Calculated properties

Y3ScIn4, (110) surface slab, around 10 Å in thickness; GAM; electron work function 3.48 eV